We ran MACE-MPA-0 (machine-learned potential) on V_O[0] (2-fold site) in rhombohedral Al3PO7 in #160 (33-atom host supercell, chemical potentials taken from the elemental phases) and found that its energy of formation is 4.99 eV.